DFT results

[PBEsol] RhCo2 (#164) (remark: doubtful: it includes the strain energy of another functional's geometry): heat of formation = 0.10 eV per atom
[PBEsol] Ga4P2NAs (Ima2): heat of formation = -0.26 eV per atom
[WC] YIn3As2Br6 (#69): heat of formation = -0.76 eV per atom
[PBE] Ge5Si (I-4m2): heat of formation = 0.02 eV per atom
[LDA] rhombohedral cesium germanium tribromide (#160) (remark: doubtful): heat of formation = -1.52 eV per atom
[PBEsol] KCdSb (#129): heat of formation = -0.39 eV per atom
[PET-OMAD-S (machine-learned potential)] Al3InAsSb3 (Pm): heat of formation = -0.14 eV per atom
[r²SCAN] GeSb2Se2Te2 (#160), sheet, 1-layer-thick film (remark: doubtful: it includes the strain energy of another functional's geometry): heat of formation = -0.12 eV per atom
[r²SCAN] α-gallium(III) oxide (#167): heat of formation = -2.10 eV per atom [expt.: Ga2O3 (C2/m): formation enthalpy = -1080 kJ/mol (298 K)]
[r²SCAN] 1T-titanium ditelluride (remark: doubtful: it includes the strain energy of another functional's geometry): heat of formation = -0.83 eV per atom [expt.: formation enthalpy = -50.9 kcal/mol]
[PBEsol] Hg4ZnSe5 (#160) (remark: doubtful: it includes the strain energy of another functional's geometry): heat of formation = -0.26 eV per atom
[PBE] rutile TiO2 (P42/mnm) (remark: doubtful: it includes the strain energy of another functional's geometry): heat of formation = -2.99 eV per atom [expt.: formation enthalpy = -218 kcal/mol (rutile, 298 K)]